First-principles data

methylated amorphous SiO2 (a model of SiOCH), with 2.8 Si-CH3 and 1.4 OH per nm², reaction O-H* + Ta(NtBu)(NMe2)3 → O-Ta(NHtBu)(NMe2)3* (Ta(NtBu)(NMe2)3 = (tert-butylimido)tris(dimethylamido)tantalum), 1.45 nm² cell, gas at 10 Pa / transition-state theory on rev-vdW-DF2//r2SCAN+rVV10 (remark: this method missed its lab check on sticking probabilities; one patch of a glass that a learned potential made; the product can fall back, so it assumes a further step that takes 1 s; the slab may have a lower form; with estimated vibrations) / log10 of the net rate per site in s⁻¹ at 150 °C, ignoring competing reactions 1.9 / log10 of the net rate per site in s⁻¹ at 250 °C, ignoring competing reactions -1.7 / log10 of the net rate per site in s⁻¹ at 350 °C, ignoring competing reactions -4.4 / log10 of the net rate per site in s⁻¹ at 450 °C, ignoring competing reactions -6.2